ordered In0.5Ga0.5Sb [P3m1, #156], (11-20) face, film 6.8 angstroms in thickness by HSE06 → electron affinity χ 4.2 eV
MgSiO3, (100) film, about 10 Å thick (on the ordered crystal's own axes), with Sn for the outermost Si by vdW-DF2 → electron affinity χ 4.4 eV